crystal & symmetry & theory & formation enthalpy [eV per atom] \\
\hline
Pb3ZrTi2O9 & Cmmm, no. 65 & SevenNet-0+D3(BJ) (machine-learned potential) & -2.41 \\